Simulation summary

compound	space group	system	theory	remark	result
CdZnSe2	Pnma	(100) surface, ending in CdSe over Zn	r2SCAN+rVV10	-	energy of filled surface states above the top of the valence band 0.48 eV; mean in-plane tensile surface stress -0.1 N/m
Ba3Sc2O5F2	I4/mmm	(100) surface, top layer Ba3Sc2O5F2, then Ba3Sc2O5F2	r2SCAN	-	energy of filled surface states above the top of the valence band 0.22 eV; bulk CBM minus lowest unoccupied surface-state energy 1.26 eV; mean in-plane tensile surface stress 1.1 N/m
CsFe3(SeO3)2F6	P-3m1	(11-22) surface, top layer O, then half a layer of F, O, half a layer of Se, Fe, half a layer of F, F, O, O, CsFe and O	r2SCAN+U	-	energy of filled surface states above the top of the valence band 0.47 eV; bulk CBM minus lowest unoccupied surface-state energy 0.19 eV; mean in-plane tensile surface stress 0.4 N/m
Mg2PdO4	Cmmm	(201) surface, top layer O, then Mg2PdO2	r2SCAN	-	energy of filled surface states above the top of the valence band 0.25 eV; bulk CBM minus lowest unoccupied surface-state energy 0.65 eV; mean in-plane tensile surface stress 1.5 N/m
BaLaCuS3	Pnma	(101) surface, top layer Cu, then S and S	r2SCAN	-	energy of filled surface states above the top of the valence band 0.22 eV; mean in-plane tensile surface stress 1.1 N/m
CaSi(PO4)2	C2/m	(11-2) surface, top layer O, then O	r2SCAN	-	energy of filled surface states above the top of the valence band 0.34 eV; bulk CBM minus lowest unoccupied surface-state energy 0.44 eV; mean in-plane tensile surface stress 1.9 N/m
shimazakiite-4O (calcium pyroborate)	-	(100) surface, top layer CaO (out of Ca2BO4), then CaBO3 (out of Ca2BO4) and B	r2SCAN	-	energy of filled surface states above the top of the valence band 0.30 eV; bulk CBM minus lowest unoccupied surface-state energy 0.81 eV; mean in-plane tensile surface stress -0.1 N/m
cubic Sc2O3	Ia-3	(201) surface, ending in O over Sc, ScO2, 2 O and O	r2SCAN	-	energy of filled surface states above the top of the valence band 0.75 eV; bulk CBM minus lowest unoccupied surface-state energy 0.11 eV; mean in-plane tensile surface stress -0.7 N/m
CuBe2GaS4	I-42m	(102) surface, ending in 2 S over CuBe2GaS2	r2SCAN	-	energy of filled surface states above the top of the valence band 0.35 eV; bulk CBM minus lowest unoccupied surface-state energy 0.46 eV; mean in-plane tensile surface stress 0.5 N/m
Ba3Er2Cu2PtO10	C2/m	(100) surface, top layer ErO2, then O	r2SCAN	4f levels left out	energy of filled surface states above the top of the valence band 0.49 eV; mean in-plane tensile surface stress -0.2 N/m
gallium vanadate	Cmcm	(010) surface, top layer half a layer of Ga, then 2 O	r2SCAN	-	energy of filled surface states above the top of the valence band 0.14 eV; bulk CBM minus lowest unoccupied surface-state energy 0.19 eV; mean in-plane tensile surface stress -2.7 N/m
NiSnF6	R-3	(10-11) surface, top layer half a layer of Ni, then F	r2SCAN+U	-	energy of filled surface states above the top of the valence band 0.17 eV; mean in-plane tensile surface stress -0.2 N/m
hexagonal InGaO3	P63/mmc	(0001) surface, top layer half a layer of GaO, then O	r2SCAN	-	energy of filled surface states above the top of the valence band 0.18 eV; mean in-plane tensile surface stress 3.0 N/m
NdNiB5O10	P21/c	(010) surface, top layer half a layer of O, then 2 B (out of NiB2O2), O, BO (out of BO2), O (out of BO2), NiO2 (out of NiB2O2), O, half a layer of O, NdB2, O, O, O, O, NdB2, 2 O, O, NiB2O2, O, BO2 and BO2	r2SCAN+U	4f levels left out	energy of filled surface states above the top of the valence band 0.59 eV; bulk CBM minus lowest unoccupied surface-state energy 0.28 eV; mean in-plane tensile surface stress 0.0 N/m
calcium gallate	Pna21	(110) surface, top layer half a layer of O, then 2 O and Ga	r2SCAN	-	energy of filled surface states above the top of the valence band 0.95 eV; mean in-plane tensile surface stress 0.5 N/m
GaV2O5	C2/c	(001) surface, top layer half a layer of V, then O	r2SCAN+U	-	energy of filled surface states above the top of the valence band 0.37 eV; mean in-plane tensile surface stress -0.6 N/m